Simulation summary

fluorinated m-ZrO$_{2}$(001) with 7.5 bridging F/nm², surface F atom (bonded to 2 Zr; 0.6 Å below the surface's top heavy atom; one of 4 alike) by PBEsol ΔSCF on r²SCAN+rVV10 geometries (remark: its lab check passed, but had no case like this) => F 1s core-electron binding energy (CEBE) relative to vacuum after calibration to a single measured line 691.03 eV
the gas-phase dissociative ionization e⁻ + SMe → CH3 + S⁺ + 2 e⁻, parent molecule: methanethiyl radical by B2GP-PLYP-D3(BJ)//ωB97X-D3(BJ) (remark: not checked against measurements) => thermochemical threshold E$_{th}$(0 K) 13.27 eV
rutile tin dioxide, $\mathrm{Ca_{Sn}}$ center by DD-RSH-CAM => lowest stable net charge -2 e
non-crystalline In–Ga–Zn oxide with [In]:[Ga]:[Zn] = 1:1:2, Ga atom (bonded to 4 O at 1.81 to 1.89 Å) (the lower in coupling of 2 such), defect-free quenched configuration #2 by r²SCAN with semicore states (remark: such values missed their lab check; a learned potential made the glass) => C_Q (e²qQ/h) of ⁷¹Ga -14.0 MHz
cubic tungsten (Im-3m), freestanding 1.35 nm thick membrane with (110) surface orientation, made, 6-atomic-layer-thick film by RPBE on rescaled r²SCAN geometries (remark: this method missed its lab check on elements' work functions) => work function 4.66 eV
an adlayer of atomic Br on Si-terminated C49-TiSi2(021) (axes a < c < b), 1.36 nm² cell by RPBE//rev-vdW-DF2 (remark: not checked against measurements; the surface itself rearranges) => E$_{f}$ per adsorbate at 8.8 nm⁻² (average, referenced to Br$_{2}$(g)) -1.17 eV, E$_{f}$ per adsorbate at 9.6 nm⁻² (average, referenced to Br$_{2}$(g)) -1.06 eV
Br⁻ + SiHCl dissociation channel of isolated SiHClBr⁻ by ωB97M-V//ωB97X-D3(BJ) (remark: not checked against measurements) => fragmentation energy at 0 K 1.78 eV
adsorbate-free Mo(110), O atom (bonded to C, and to Mo of the surface) of intact adsorbed tricarbonyl(2,3-dimethylbutadiene)ruthenium, θ = 0.89 nm⁻² by RPBE ΔSCF on r²SCAN+rVV10 geometries (remark: not checked against measurements; at best metastable, as a reacted form is lower) => vacuum-referenced O 1s BE shift (WF of the adsorbate-free surface added) from O bound to C in Ru(DMBD)(CO)$_{3}$ vapor -3.77 eV